Computed values

According to optB86b-vdW, a SnS2-supported ZrSSe layer (Se-Zr-S bottom to top) in AbC BcA registry (sites lettered from the bottom, anions in capitals, strained to a common lattice) (remark: not checked against measurements) has a Δφ (electrostatic potential in vacuum, above minus below) of 111.7 mV, an interlayer shear mode frequency in the rigid-layer approximation of 15.1 cm⁻¹ and a wavenumber of the rigid-layer breathing mode of 33.9 cm⁻¹.
According to HSE06, a Si dangling bond with three N back-bonds and added SH near the Si3N4 interface on the polar faces of GaN (1.0 Å into the amorphous Si3N4 from interface 2, the N face, (000-1), of GaN against Si3N4) (remark: one site in one model; the passivant doesn't stay bonded at the defect; the defect moves or rebonds away from this site) has a total spin magnetization in charge state +4 of 0.00 Bohr magnetons.
At the PBEsol level, the band of the antisymmetric deformation of CH3 bonded to N (mixed with the umbrella of CH3 bonded to N; 12 modes per cell) at the reacting site after the step Si-H* + Hf(NMe2)4 → Si-Hf(NMe2)3* + HNMe2 on H-terminated 4H-SiC(0001) (one H per surface Si atom) (1.0 nm² cell) (remark: not checked against measurements; the product may have lower forms) shows a surface-normal component of the infrared intensity per cell of 19 km/mol.
At the r2SCAN level, Pt on Ge's site in rutile GeO2 (P42/mnm) (in its lowest form at each charge) (remark: not checked against measurements) shows a relaxation volume in charge state +1 with the Fermi level at the valence band maximum of 4.9 Å^3 and an Ω_rel for q = +1 with EF at the conduction-band minimum of 13.1 Å^3.